Calculated properties

When MgPtMoO₆ (Pna2₁, No. 33) is calculated with r2SCAN, the volume is 11 Å^3/atom.
When CoIBr (I2₁2₁2₁, No. 24) is calculated with r2SCAN+U, the net spin moment is 0.0 μB/atom.
When the (101̄2) surface plane of LaPd₅ (P6/mmm, No. 191) is calculated with r2SCAN, the E_surf is 1.6 J/m².
We ran PET-MAD, harmonic, on a structure that the potential relaxed and DFT didn't on BiPtS₃ (P3, No. 143) and found that its MLIP-predicted lowest ω_opt(Γ) (< 0 if imaginary) is 6 1/cm, its ML-potential frequency of the top Gamma-point phonon excluding the LO shift is 355 1/cm, its MLIP-predicted frequency of the softest cell-doubling mode (negative for an unstable mode) is 2 1/cm, its MLIP minimum phonon frequency ω_min (negative if imaginary, otherwise 0) is 0 1/cm, its maximum phonon frequency (machine-learning potential) is 362 1/cm and its average vibrational frequency calculated with a machine-learned force field is 187 1/cm.
When CsK₂As (Fm3̄m, No. 225) is calculated with r2SCAN+rVV10, the bulk modulus is 18 GPa.
We ran r2SCAN on the (132) surface plane of Ti₃BO (Cmcm, No. 63) and found that its workfunction is 3.6 eV.
When MgNiFeRuO₆ (R3, No. 146) is calculated with r2SCAN, the largest local moment is 3.80 μ_B, the μ_0M_s is 0.69 T and the FM stabilisation energy against the most favourable competing order is -171.4 meV per magnetic atom.
When CaFeZnAs₂ (P4/nmm, No. 129) (double counting: fixed, bands: r2scan, kelvin: 600) is calculated with r2SCAN+DMFT at 600 K with a fixed double counting, paramagnetic, the gap in the paramagnetic DMFT spectral function is 0.0 eV, the largest long-lived local moment along one axis in paramagnetic DMFT is 1.09 μ_B and the largest instantaneous local magnetic moment along one axis from DMFT is 2.11 μ_B.
We ran PBEsol+DMFT at 600 K with a fixed double counting on Fe5Sn (P-3m1) (double counting: fixed, bands: pbesol, kelvin: 600) and found that its magnetic-ion share of the DMFT DOS at the gap edge where that share is smaller (0 if gapless or if a wide band sets the gap) is 0.00 % and its mean long-time local moment on iron in dynamical mean-field theory is 1.85 μ_B.
We ran r2SCAN+rVV10 on Mn₅CP₂ (Pmna, No. 53) and found that its largest local moment is 3.34 μ_B, its μ_0M_s is 0.12 T and its magnitude of the spin polarisation of the Fermi-level density of states is 42 %.
We ran r2SCAN on MnP-type palladium monogermanide (Pnma, No. 62) (spin polarisation off) and found that its crystal density is 9.21 g/cm3, its cohesive energy (E_coh) is 4.41 eV atom⁻¹ and its D(E_F) is 0.254 per eV per atom.
When Ca₂CuZnSn₂ (P3m1, No. 156) is calculated with r2SCAN, the volume is 23 Å^3/atom.
We ran r2SCAN+U on FeInMoO₆ (P2₁, No. 4) and found that its largest local moment is 3.89 μ_B, its μ_0M_s is 0.00 T and its FM stabilisation energy against the most favourable competing order is -159 meV per magnetic atom.
When V4MnNiIrSn (Pmmm) is calculated with r2SCAN, the crystal density is 9.19 g/cm3, the ΔE vs. competing phases is 124 meV/atom, the cohesive energy (E_coh) is 4.89 eV atom⁻¹ and the D(E_F) is 0.49 per eV per atom.
We ran r2SCAN+DMFT on the frontier bands at 600 K with U = 5 eV and J = 0.47 eV on ordered Sr₀.₅Ca₀.₅VO₃ (Pmc2₁, No. 26) (u: 5.0, j: 0.47, bands: r2scan, kelvin: 600) and found that its instantaneous on-site magnetic moment along a single axis from dynamical mean-field theory applied to the frontier bands is 1 μ_B.
When the (112̄1) surface plane of Co₂Rh (P6₃/mmc, No. 194) is calculated with r2SCAN, the E_surf is 2.5 J/m².